Simulation summary

When Ra2LaCu2CoO7 (space group Pmmm) is calculated with r²SCAN+U shifted to the HSE06 gap, the n_∞ is 2.51, the ion-clamped dielectric constant is 6.31, the index of refraction n for 589 nm light is 3.26, the static electronic birefringence is 0.388, the Δn at 589 nm is 0.972 and the energy at which direct absorption first reaches 1 per micrometre is 2.18 eV. When Cs2Ce2O5 (space group C2/m) is calculated with r²SCAN shifted to the HSE06 gap, the n_∞ is 1.85, the ion-clamped dielectric constant is 3.41, the index of refraction n for 589 nm light is 1.90, the static electronic birefringence is 0.075, the Δn at 589 nm is 0.081 and the Abbe no. is 19. When CsPu2F7 (space group Cmmm) is calculated with r²SCAN shifted to the HSE06 gap, the n_∞ is 1.50, the ion-clamped dielectric constant is 2.25, the index of refraction n for 589 nm light is 1.51, the static electronic birefringence is 0.005, the Δn at 589 nm is 0.005 and the Abbe no. is 69. We ran r²SCAN shifted to the HSE06 gap on Gd4B4O11F2 (space group C2/c) and found that its n_∞ is 1.80, its ion-clamped dielectric constant is 3.23, its index of refraction n for 589 nm light is 1.81, its static electronic birefringence is 0.031, its Δn at 589 nm is 0.032 and its Abbe no. is 81. We ran r²SCAN shifted to the HSE06 gap on Li2Cu2NpS4 (space group C2/m) and found that its n_∞ is 2.59, its ion-clamped dielectric constant is 6.72, its index of refraction n for 589 nm light is 2.98, its static electronic birefringence is 0.410, its Δn at 589 nm is 0.921 and its energy at which direct absorption first reaches 1 per micrometre is 1.84 eV. When BiAlF6 (space group R-3) is calculated with r²SCAN shifted to the HSE06 gap + SOC, the n_∞ is 1.59, the ion-clamped dielectric constant is 2.54, the index of refraction n for 589 nm light is 1.61, the static electronic birefringence is 0.000, the Δn at 589 nm is 0.000 and the Abbe no. is 40. When FeCrV2O8 (space group C2/m) is calculated with r²SCAN+U shifted to the HSE06 gap, the n_∞ is 2.24, the ion-clamped dielectric constant is 5.01, the index of refraction n for 589 nm light is 2.35, the static electronic birefringence is 0.096, the Δn at 589 nm is 0.113 and the Abbe no. is 14. We ran r²SCAN shifted to the HSE06 gap on Cd2Ge2AsP3 (space group C2) and found that its n_∞ is 3.27, its ion-clamped dielectric constant is 10.7, its index of refraction n for 589 nm light is 3.98, its static electronic birefringence is 0.026, its Δn at 589 nm is 0.076 and its energy at which direct absorption first reaches 1 per micrometre is 1.57 eV. When AcZnGeH (space group P3m1) is calculated with r²SCAN shifted to the HSE06 gap, the n_∞ is 4.02, the ion-clamped dielectric constant is 16.2, the index of refraction n for 589 nm light is 6.69, the static electronic birefringence is 0.232, the Δn at 589 nm is 0.342 and the energy at which direct absorption first reaches 1 per micrometre is 1.64 eV. We ran r²SCAN shifted to the HSE06 gap on Cs2KCuF6 double perovskite and found that its n_∞ is 1.56, its ion-clamped dielectric constant is 2.43, its index of refraction n for 589 nm light is 1.58, its Abbe no. is 36, its energy at which direct absorption first reaches 1 per micrometre is 4.32 eV and its computed absorption onset energy minus bandgap is 0.00 eV. We ran r²SCAN+rVV10 shifted to the HSE06 gap on Na2CaPuCl8 (space group P2/m) and found that its n_∞ is 1.76, its ion-clamped dielectric constant is 3.10, its index of refraction n for 589 nm light is 1.86, its static electronic birefringence is 0.065, its Δn at 589 nm is 0.079 and its energy at which direct absorption first reaches 1 per micrometre is 2.20 eV. When KAcPo2 (space group R-3m) is calculated with r²SCAN+rVV10 shifted to the HSE06 gap, the n_∞ is 2.53, the ion-clamped dielectric constant is 6.39, the index of refraction n for 589 nm light is 2.88, the static electronic birefringence is 0.145, the Δn at 589 nm is 0.274 and the energy at which direct absorption first reaches 1 per micrometre is 2.59 eV.